Calculations on RbF [P6$_{3}$/mmc, No. 194] with WC (remark: doubtful: it includes the strain energy of another functional's geometry) yield a total energy with respect to the NaCl-type structure of 27.82 meV per atom. Calculations on GeTe [F-43m] with GGA-PBEsol yield a total energy with respect to the NaCl-type structure of 339.7 meV per atom. Calculations on GeSe [F$\bar{4}$3m, No. 216] with MACE-MPA-0 (machine-learned potential) (remark: doubtful: it includes the strain energy of another functional's geometry) yield a total energy with respect to the NaCl-type structure of 208.9 meV per atom. Calculations on h-BN-type MgO with r²SCAN yield a total energy with respect to the NaCl-type structure of 61.92 meV per atom. Calculations on BaS [P6$_{3}$/mmc, No. 194] (NiAs-type starting geometry) with GGA-PBEsol yield a total energy with respect to the NaCl-type structure of 101.9 meV per atom. With r²SCAN, we obtain for B3 HfN (remark: doubtful: it includes the strain energy of another functional's geometry) a total energy with respect to the NaCl-type structure of 258.8 meV per atom. With RPBE+D3, we obtain for CsCl [F$\bar{4}$3m, No. 216] (remark: doubtful: it includes the strain energy of another functional's geometry) a total energy with respect to the NaCl-type structure of 136.9 meV per atom. Calculations on LiCl [P6$_{3}$mc, No. 186] with r2SCAN+D4 yield a total energy with respect to the NaCl-type structure of 11.94 meV per atom. With PET-OMAD-S (machine-learned potential), we obtain for δ′-NbN [P6$_{3}$/mmc, No. 194] (initial structure: P63/mmc) a total energy with respect to the NaCl-type structure of -154.2 meV per atom. With rVV10, we obtain for PbSe [I4/mmm, No. 139] a total energy with respect to the NaCl-type structure of 1.09 meV per atom. Calculations on AlN [P$\bar{6}$m2, No. 187] with PET-OMat-S+D3(BJ) (machine-learned potential) yield a total energy with respect to the NaCl-type structure of 623.5 meV per atom. Calculations on KCl [F-43m] with PET-OMAD-S (machine-learned potential) yield a total energy with respect to the NaCl-type structure of 113.9 meV per atom. With r²SCAN, we obtain for ScN [P6$_{3}$/mmc, No. 194] (remark: doubtful: it includes the strain energy of another functional's geometry) a total energy with respect to the NaCl-type structure of 347.4 meV per atom. With WC, we obtain for zinc-blende PbTe (remark: doubtful: it includes the strain energy of another functional's geometry) a total energy with respect to the NaCl-type structure of 293.4 meV per atom. With WC, we obtain for VN [P4/nmm, No. 129] (remark: doubtful: it includes the strain energy of another functional's geometry) a total energy with respect to the NaCl-type structure of -13.74 meV per atom. Calculations on zinc-blende MgSe with GGA-PBE yield a total energy with respect to the NaCl-type structure of -14.56 meV per atom.